DFT results

r2SCAN shifted to the HSE06 gap run on CaRhF6 (space group P312, no. 149) finished: refractive index at 589 nm (across c) = 1.70, refractive index at 589 nm (along c) = 1.69
r2SCAN+rVV10 shifted to the HSE06 gap run on BaAg2SiSe2S2 (space group Fmm2, no. 42) finished: refractive index at 589 nm (along a) = 2.68, refractive index at 589 nm (along b) = 2.70, refractive index at 589 nm (along c) = 2.49
r2SCAN+rVV10 shifted to the HSE06 gap run on K6TlBr8 (space group P-31m, no. 162) finished: refractive index at 589 nm (across c) = 1.24, refractive index at 589 nm (along c) = 1.34
r2SCAN+rVV10 shifted to the HSE06 gap run on Rb3Bi2ScS6 (space group C2/m, no. 12) finished: refractive index at 589 nm (perpendicular to the ab plane) = 2.56, refractive index at 589 nm (along a) = 2.98, refractive index at 589 nm (along b) = 2.98
r2SCAN+rVV10 shifted to the HSE06 gap run on C14H20N2NaO2P (space group Cc, no. 9) finished: refractive index at 589 nm (along b) = 1.68, refractive index at 589 nm (at 17° from c) = 1.73, refractive index at 589 nm (at 12° from a) = 1.90
r2SCAN+rVV10 shifted to the HSE06 gap run on RbLiNpSe3 (space group P21/m, no. 11) finished: refractive index at 589 nm (at 31° from a) = 2.26, refractive index at 589 nm (at 13° from b) = 2.55, refractive index at 589 nm (at 50° from c) = 2.68
r2SCAN shifted to the HSE06 gap run on Li2MnGeSe4 (space group Pmn21) finished: refractive index at 589 nm (along a) = 2.49, refractive index at 589 nm (along b) = 2.42, refractive index at 589 nm (along c) = 2.47
r2SCAN+rVV10 shifted to the HSE06 gap run on Rb4Cl3F (space group Cmmm, no. 65) finished: refractive index at 589 nm (along a) = 1.55, refractive index at 589 nm (along b) = 1.54, refractive index at 589 nm (along c) = 1.54
r2SCAN+U+rVV10 shifted to the HSE06 gap run on CoC4O4·4H2O (space group C2/c, no. 15) finished: refractive index at 589 nm (perpendicular to the ab plane) = 1.52, refractive index at 589 nm (along a) = 1.90, refractive index at 589 nm (along b) = 1.95
r2SCAN+U shifted to the HSE06 gap run on MnCrO4 (manganese chromate) (space group Cmcm, no. 63) finished: refractive index at 589 nm (along a) = 3.11, refractive index at 589 nm (along b) = 2.97, refractive index at 589 nm (along c) = 2.79
r2SCAN shifted to the HSE06 gap run on SrCaBiCmO6 (space group P-1, no. 2) finished: refractive index at 589 nm (nearly perpendicular to the ab plane) = 2.25, refractive index at 589 nm (at 36° from a) = 2.27, refractive index at 589 nm (at 36° from b) = 2.33
r2SCAN shifted to the HSE06 gap run on Eu(OH)I (space group C2/m) finished: refractive index at 589 nm (along b) = 1.95, refractive index at 589 nm (nearly perpendicular to the ab plane) = 1.96, refractive index at 589 nm (at 8° from a) = 1.96
r2SCAN+rVV10 shifted to the HSE06 gap run on AuNpO2(TeO3)2 (space group C2/m, no. 12) finished: refractive index at 589 nm (at 34° from c) = 2.35, refractive index at 589 nm (at 13° from a) = 2.45, refractive index at 589 nm (along b) = 2.60
r2SCAN shifted to the HSE06 gap run on Na5V2N5 (space group C2/m, no. 12) finished: refractive index at 589 nm (along a) = 2.38, refractive index at 589 nm (along b) = 2.73, refractive index at 589 nm (perpendicular to the ab plane) = 2.85
r2SCAN+U+rVV10 shifted to the HSE06 gap run on FeUCl6 (space group C2/m, no. 12) finished: refractive index at 589 nm (along b) = 1.82, refractive index at 589 nm (at 16° from c) = 1.89, refractive index at 589 nm (at 34° from a) = 1.91
r2SCAN+rVV10 shifted to the HSE06 gap run on PuICl2 (space group Cmcm, no. 63) finished: refractive index at 589 nm (along a) = 2.31, refractive index at 589 nm (along b) = 2.40, refractive index at 589 nm (along c) = 2.15
r2SCAN shifted to the HSE06 gap run on Ti3Ni4Bi2Sb2 (space group I-42m, no. 121) finished: refractive index at 589 nm (across c) = 4.86, refractive index at 589 nm (along c) = 4.61
r2SCAN+U shifted to the HSE06 gap run on Li8Ti4O11 (space group P1, no. 1) finished: refractive index at 589 nm (nearly perpendicular to the ab plane) = 1.78, refractive index at 589 nm (at 14° from b) = 2.10, refractive index at 589 nm (at 8° from a) = 2.85
r2SCAN shifted to the HSE06 gap run on Rb6MgO4 (space group P63mc, no. 186) finished: refractive index at 589 nm (across c) = 1.82, refractive index at 589 nm (along c) = 1.85
r2SCAN shifted to the HSE06 gap run on K6Pb2O5 (space group P-1, no. 2) finished: refractive index at 589 nm (at 25° from a) = 1.95, refractive index at 589 nm (at 31° from b) = 2.00, refractive index at 589 nm (at 29° from c) = 2.02
r2SCAN shifted to the HSE06 gap run on Na2LiP3O9·4H2O (space group P-1, no. 2) finished: refractive index at 589 nm (at 47° from c) = 1.48, refractive index at 589 nm (at 44° from c) = 1.49, refractive index at 589 nm (at 20° from a) = 1.51
r2SCAN shifted to the HSE06 gap run on MgSO3 (magnesium sulfite) (space group P21/c, no. 14) finished: refractive index at 589 nm (at 36° from c) = 1.64, refractive index at 589 nm (along b) = 1.75, refractive index at 589 nm (at 34° from a) = 1.75
r2SCAN shifted to the HSE06 gap run on RuOsSb4 (space group P2/m, no. 10) finished: refractive index at 589 nm (along b) = 4.20, refractive index at 589 nm (along c) = 4.59, refractive index at 589 nm (along a) = 5.05
r2SCAN shifted to the HSE06 gap run on Na2CaNbF8 (space group I-4m2, no. 119) finished: refractive index at 589 nm (across c) = 1.54, refractive index at 589 nm (along c) = 1.57
r2SCAN+rVV10 shifted to the HSE06 gap run on K3NaTe2 (space group Ibam, no. 72) finished: refractive index at 589 nm (along a) = 2.14, refractive index at 589 nm (along b) = 2.16, refractive index at 589 nm (along c) = 2.14
r2SCAN+rVV10 shifted to the HSE06 gap run on K3Na3ScCl8 (space group R-3m, no. 166) finished: refractive index at 589 nm (across c) = 1.63, refractive index at 589 nm (along c) = 1.66
r2SCAN+U shifted to the HSE06 gap run on Ag2MnF8 (space group P-3m1, no. 164) finished: refractive index at 589 nm (across c) = 1.92, refractive index at 589 nm (along c) = 4.50
r2SCAN+rVV10 shifted to the HSE06 gap run on Rb2TlInSe4 (space group I-4) finished: refractive index at 589 nm (across c) = 2.82, refractive index at 589 nm (along c) = 2.55
r2SCAN+rVV10 shifted to the HSE06 gap run on ZrGeF6 (space group Cmme) finished: refractive index at 589 nm (along a) = 1.71, refractive index at 589 nm (along b) = 1.71, refractive index at 589 nm (along c) = 1.66
r2SCAN+U shifted to the HSE06 gap run on gamagarite (Ba2FeV2O8(OH)) finished: refractive index at 589 nm (nearly perpendicular to the bc plane) = 2.01, refractive index at 589 nm (along b) = 2.03, refractive index at 589 nm (at 8° from c) = 2.10
r2SCAN shifted to the HSE06 gap run on InGa2N3 (space group Cc, no. 9) finished: refractive index at 589 nm (along c) = 2.63, refractive index at 589 nm (along b) = 2.66, refractive index at 589 nm (perpendicular to the bc plane) = 2.66
r2SCAN shifted to the HSE06 gap run on α-samarium(III) sulfide (space group Pnma, no. 62) finished: refractive index at 589 nm (along a) = 2.86, refractive index at 589 nm (along b) = 2.87, refractive index at 589 nm (along c) = 2.90